amorphous InGaZnO4 generated with a cooling rate of 3 K/ps, O atom (bonded to 4 In; 3.39 Å from the defect) at an O vacancy (charge 0; the missing O was bonded to 1 In, 1 Ga and 1 Zn; nearest metals Ga at 1.5 Å, Zn at 1.8 Å, In at 1.8 Å, In at 3.4 Å and Zn at 3.4 Å) by r2SCAN meta-GGA (remark: not checked against measurements; a learned potential made the glass; with the core hole its sign may differ) -> O 1s binding energy shift in the initial-state approximation, relative to the O mean in the pristine film -0.13 eV, O 1s binding energy shift in the initial-state approximation, relative to the same atom without the defect -0.01 eV
Rh(CH2CHCH2)3 + HCl → Rh(CH2CHCH2)2Cl + CH3CHCH2 protolysis transition state in the gas phase, S = 0 pathway by ωB97X-D3(BJ) -> length of the breaking Rh–C bond 2.13 Å, Mayer bond order (MBO) of the Rh–C bond being broken 1.47, length of the breaking H–Cl bond 1.69 Å, Mayer bond order (MBO) of the H–Cl bond being broken 0.44, r(Rh–Cl) for the bond being formed 3.65 Å, MBO(Rh···Cl) for the bond being formed 0.08
hydroxylated monoclinic ZrO2(-111) surface (4.5 bridging OH/nm²), C atom (bonded to H and 2 C; one of 3 alike) of intact adsorbed pyridine, coverage 0.75 × 10¹⁴ cm⁻² by r2SCAN ΔSCF on r2SCAN+rVV10 geometries (remark: not checked against measurements) -> core-level C 1s binding-energy shift (relative to C bonded to H and 2 C in gaseous pyridine, 1.39 and 1.39 Å from its heavy neighbours) -0.34 eV, initial-state part of the C 1s shift (relative to C bonded to H and 2 C in gaseous pyridine, 1.39 and 1.39 Å from its heavy neighbours) 0.73 eV, final-state (screening) part of the C 1s shift (relative to C bonded to H and 2 C in gaseous pyridine, 1.39 and 1.39 Å from its heavy neighbours) -1.07 eV
NH3 adsorbed on chlorinated α-Al2O3(0001), with 5.1 terminal Cl and 5.1 bridging OH per nm², coverage 0.73 per nm², intact by r2SCAN+rVV10 (remark: at best metastable, as a reacted form is lower in r2SCAN+rVV10) -> net Bader charge of the adsorbate 0.02 e, adsorption-induced change in vacuum level, ΔE_vac -0.60 eV
α-cristobalite SiO2(101) slab terminated with NH2 at 4.9 groups/nm², reaction N-H* + MoCl5 → N-MoCl4* + HCl, surface cell area 1.63 nm² by optB88-vdW//r2SCAN+rVV10 (remark: not checked against measurements; the slab has a lower form; the surface is metastable, as it has a lower form) -> energy of the separated products relative to the separated reactants -0.48 eV, net reaction energy with reactants and products at infinite separation and the surface annealed -1.09 eV
gas-phase dissociation aniline → Ph + NH2 by B2GP-PLYP-D3(BJ)//ωB97X-D3(BJ) (remark: not checked against measurements) -> bond strength (BDE, 0 K) 4.41 eV
reaction Rh(acac)(CO)2* → Rh(acac)(CO)* + CO* on Rh(111) precovered with 23.5 B per nm², 1.57 nm² cell, acac: acetylacetonate by r2SCAN+rVV10//rev-vdW-DF2 (remark: the same calculation in rev-vdW-DF2 missed its lab check on clean surfaces' barriers; the surface itself rearranges; the layer has a lower arrangement that the search missed; the search may have missed a lower arrangement of the layer; only an estimate, as no saddle converged; the slab's lower magnetic state isn't used) -> activation energy from the adsorbed reactant 1.15 eV
organosilicate glass (SiCOH) with CH3/Si = 1/3 (Si30C10O55H30 model), one CH4 molecule, lowest-energy interstitial site of one cell, centre 3.06 Å from the nearest pristine host atom, shortest nonbonded contact H···H 2.83 Å, static configuration by r2SCAN+rVV10 (remark: the glass is a bond-switching model) -> harmonic vibrational frequency of the guest's 7th highest mode with the glass atoms frozen 1320 1/cm, harmonic vibrational frequency of the guest's 8th highest mode with the glass atoms frozen 1310 1/cm, harmonic vibrational frequency of the guest's 9th highest mode with the glass atoms frozen 1310 1/cm, harmonic vibrational frequency of the guest's 10th highest mode with the glass atoms frozen 150 1/cm, harmonic vibrational frequency of the guest's 11th highest mode with the glass atoms frozen 120 1/cm, harmonic vibrational frequency of the guest's 12th highest mode with the glass atoms frozen 70 1/cm
F-43m InP containing 6.1×10²⁰ cm⁻³ of Si_In defects (3.12% of In sites), ordered neutral dopants, r2SCAN+rVV10 lattice parameters of the pristine host, spin-orbit coupling neglected by TASK on r2SCAN geometries (remark: not checked against measurements) -> doping-induced shift of the lowest level of the split conduction band edge -0.162 eV, Bloch spectral weight of the lowest-lying level of the split CB edge 86 %, energy of the second-lowest split conduction-band-edge level in the doped crystal relative to the undoped edge 0.375 eV, spectral weight of the second-lowest sublevel of the split CBM 11 %
Ti3AlC(001)/a-HfO2/Ti3AlC(001) MIM structure, O atom (bonded to 3 Hf at 1.98 to 2.27 Å; 4.3 Å into the amorphous HfO2 from the electrode's outer plane) in a stack by LAK ΔSCF on r2SCAN geometries (remark: atoms' shifts narrowly missed their lab check; one small model of the interface; the stack's own moments are left out; the oxide's binding energies are probably too high) -> O 1s XPS peak position in binding energy (EF = 0, calibrated to one measured peak) 531.07 eV
(10-10)-oriented 180° wall in LiTaO3 (R3c), X domain wall under a biaxial strain of -2% normal to the polar axis by r2SCAN+rVV10 -> 2ξ (tanh wall profile) 1.9 Å
beta-silicon nitride (#176), Hf incorporated on the Si sublattice (Hf_Si), charge -1, spin 1/2, about Cs symmetry, nucleus: Hf with 5 N at 2.00 to 2.72 Å, part of the defect and with the most spin by PBEsol on HSE06 geometries -> net unpaired spin inside the atomic Voronoi polyhedron 0.340 electrons
bare W(110) surface, reaction HfCpCl3 → Hf(C5H5)Cl2* + Cl* (HfCpCl3 = trichloro(cyclopentadienyl)hafnium) at a full inhibitor layer of butanethiol (bound by BuSH → C4H9* + S* + ½ H2; 2.7 per nm²), less one molecule per cell,, 1.48 nm² periodic slab, gas held at 10 Pa by transition-state theory on rev-vdW-DF2//r2SCAN+rVV10 (remark: not checked against measurements; the product can fall back, so it assumes a further step that takes 1 s; with estimated vibrations) -> log10 of net reaction events per site per second at 150 °C, disregarding competing reactions 0.8, log10 of net reaction events per site per second at 250 °C, disregarding competing reactions 0.4, log10 of net reaction events per site per second at 350 °C, disregarding competing reactions -1.6
gaseous C6H7N2 (SMILES [NH]c1ccc(N)cc1) by ωB97M-V//ωB97X-D3(BJ) (remark: not checked against measurements) -> adiabatic EA 1.16 eV
gas-phase reaction Hf(N(CH3)2)4 → HfH(N(CH3)2)3 + CH3NCH2 by RPBE//PBE0-D3(BJ) (remark: not checked against measurements) -> enthalpy change for the reaction at 298 K 144.7 kJ/mol
wurtzite Al0.75Sc0.25N with Mg on 8.33% of the cation sites and Ti on 8.33% of the cation sites, stress-free, one quasi-random Al28Sc12Ti4Mg4N48 cell, single domain by r2SCAN meta-GGA (remark: the same calculation in r2SCAN+rVV10 missed its lab check) -> d33 22.0 pm/V, d31 -7.8 pm/V, d15 -2.1 pm/V, film piezoelectric modulus d33,f under substrate clamping, along c 12.11 pm/V